Zr3NbMoMnGe3 [Imm2], (051) surface
functional: DFT (r2SCAN)
γ_surf: 2.0 J m⁻²

Nb5VO15 [P-1], (1 0 0)-oriented surface
functional: DFT (r2SCAN)
γ_surf: 0.9 J m⁻²

cubic tin selenide [P213], (2 1 0)-oriented surface
functional: r2SCAN+rVV10
γ_surf: 0.4 J m⁻²

Mg8Rh4BeB23 [Pm], (213) surface
functional: DFT (r2SCAN)
γ_surf: 1.9 J m⁻²

HgSbP [P3m1], (0001)-oriented surface, alternate slab termination
functional: r2SCAN+rVV10
γ_surf: 0.4 J m⁻²

CaTaO3 [Pnma], (111) surface
functional: DFT (r2SCAN)
γ_surf: 1.1 J m⁻²

Ag3AlO4 [P-43n], (210) surface
functional: DFT (r2SCAN)
γ_surf: 0.8 J m⁻²

CaPbGeO4 [Pnma], (1 0 0)-oriented surface
functional: DFT (PBEsol)
γ_surf: 0.3 J m⁻²

copper molybdate-III [P-1], (1 0 1)-oriented surface
functional: r2SCAN+U+rVV10
γ_surf: 0.8 J m⁻²

Li5Ta24Se49 [P3m1], (0001)-oriented surface
functional: r2SCAN+rVV10
γ_surf: 0.1 J m⁻²

TiNbAl2 [Amm2], (2 1 1)-oriented surface
functional: DFT (r2SCAN)
γ_surf: 2.1 J m⁻²

Lu2FeIr5B2 [P4/mbm], (1 1 1)-oriented surface
functional: DFT (r2SCAN)
γ_surf: 2.4 J m⁻²

Li5Zr6PtCu24 [P-4m2], (0 0 1)-oriented surface
functional: DFT (PBEsol)
γ_surf: 1.6 J m⁻²

Co2SiP [C2/m], (3 1 -1)-oriented surface, nonmagnetic calculation
functional: DFT (r2SCAN)
γ_surf: 1.7 J m⁻²

Ba4InO [Cmcm], (1 3 0)-oriented surface
functional: r2SCAN+rVV10
remark: perhaps lowered by a distortion
γ_surf: 0.5 J m⁻²

YPdCu4 [F-43m], (1 0 0)-oriented surface
functional: DFT (r2SCAN)
γ_surf: 1.6 J m⁻²